According to r²SCAN+rVV10, initially bare tetragonal SrTiO3(001), SrO-ended, after adsorbing 2.5 HBr per nm² (1.21 nm² cell) (remark: from a provisional projection) has a mean ICOHP for Br-Sr pairs where the added Br binds to 2 Sr of -0.99 eV and a mean ICOBI per Br–Sr bond, added Br with 2 Sr neighbors of 0.17.